Task: estimate the r²SCAN result for interstitial B segregated to the B20 CoSi(001)/TiN(111) interface with Ti termination of the TiN (one solute atom per 1.15 nm², matched at 6:15 surface cells, rotated by 0°, TiN strained by 1.5% and -2.4%) (remark: not checked against measurements; an idealized interface, with no sites tried inside the TiN; the host has moments that may be an artifact; the interface was relaxed in a higher electronic state).
Answer: interstitial segregation energy from bulk CoSi at the lowest-energy segregation site (negative if exothermic) -2.90 eV